According to HSE06, a Vac_Al center in θ-aluminum(III) oxide (charge +2, spin 3/2, on the Al site with 4 O at a mean 1.77 Å, about C1 symmetry, nucleus: Al with 6 O at 1.85 to 2.00 Å, 1.9 Å from the atom with the most spin, mean of 2 alike) (remark: a lower, rearranged state exists; the state is in doubt; the ground state is unsure; the isotropic part lacks core polarization) has a ²⁷Al principal hyperfine constant Aii (smallest in magnitude) of -7.10 MHz, a ²⁷Al principal hyperfine constant Aii (middle in magnitude) of -8.21 MHz and a largest-magnitude principal component of A(²⁷Al) of -8.36 MHz.

According to HSE06, the B_Al-Vac_Al associate in aluminium nitride (charge 0, spin 3/2, about C1 symmetry, nucleus: Al with 4 N at 1.87 to 1.93 Å, 1.93 Å from the atom with the most spin) (remark: the isotropic part lacks core polarization) has a ²⁷Al principal hyperfine constant Aii (smallest in magnitude) of -8.52 MHz, a ²⁷Al principal hyperfine constant Aii (middle in magnitude) of -9.04 MHz and a largest-magnitude principal component of A(²⁷Al) of -9.24 MHz.